Computed values

Ni3PdGe4 (#9) by r2SCAN+rVV10 → DOS within ~0.4 eV of EF 0.306 states/eV per atom
Mg4La2PdAu (#38) by HSE06 → DOS within ~0.4 eV of EF 0.490 states/eV per atom
HfZrNbS6 (P312), sheet, 2 layers by r2SCAN → DOS within ~0.2 eV of EF 0.495 states/eV per atom
IrCo2Al (#123) by PBEsol → second-order elastic constant C13 184.9 GPa, second-order elastic constant C33 314.6 GPa, second-order elastic constant C44 166.3 GPa, VRH Poisson's ratio 0.261, polycrystalline longitudinal elastic wave velocity vl 6.035 km s⁻¹, polycrystalline transverse sound velocity 3.431 km s⁻¹
AgBiF4 (#109) by PBEsol (remark: doubtful) → hole effective mass (harmonic mean over directions) 3.054 m₀
MnCo2Ga3 (P4/mmm), (110) surface, 5.9 Å film by HSE06 → net spin moment 1.18 Bohr magnetons per atom
MgPt4Ni2Pd2 (#44) by vdW-DF2 (remark: doubtful) → average volume per atom 16.0 Å³/atom
Al2S3 (#36) by r2SCAN+D3(BJ) → hole effective mass (harmonic mean over directions) 1.048 m₀, G_Hill 26.28 GPa, Young's modulus (Voigt–Reuss–Hill average) 66.14 GPa, VRH Poisson's ratio 0.259
ordered HgS0.5Se0.5 (#122) by PET-OMAD-S (machine-learned potential) → average volume per atom 27.0 Å³/atom
GeBi2Te4 (#166), Re_Bi, 1 in 8 by PET-OMat-S (machine-learned potential) (remark: doubtful: it includes the strain energy of another functional's geometry) → energy of substitution 2.21 eV
ScBiTe3 (#160) by r2SCAN+D3(BJ) → hole effective mass (harmonic mean over directions) 0.484 m₀
Pt2SnBi (#59) by MS-PBEl (remark: doubtful: it includes the strain energy of another functional's geometry) → enthalpy of formation -0.45 eV atom⁻¹